crystal	symmetry	system	method	remark	bulk modulus [GPa]
Li3AcAs2	P-3m1	-	hybrid DFT (HSE06)	-	51
AuPbSeF	P4/nmm	-	DFT (r2SCAN)	-	71
Ir2B3	P6_3/mmc	-	MACE-MPA-0 (machine-learned potential)	doubtful: it relaxed to a cell whose proportions differ from the given one's by over 8%	298
Sr2AgGa	R3m	-	PET-OMat-S (machine-learned potential)	-	20
Y4AuHg	P4/mmm	-	DFT (r2SCAN)	-	58
Zr3Co3Zn2Hg	Ama2	Pm order with 67% unlike pairs	MACE-MPA-0 (machine-learned potential)	-	129
Cu3VS3Te	R3m	-	DFT (PBEsol)	-	47
magnesium tin nitride (MgSnN2)	R-3m	-	DFT (PBEsol)	-	168
cesium uranate (Cs2UO4)	Cmmm	-	DFT (PBEsol)	-	38
Hf2TaWC4	C2/m	-	SevenNet-0 (machine-learned potential)	-	290
ordered LaSc1.5Ga0.5N3	Pm	-	PET-OMAD-S (machine-learned potential)	-	148
Ru2MoCrN4	P-6m2	-	SevenNet-l3i5 (machine-learned potential)	-	398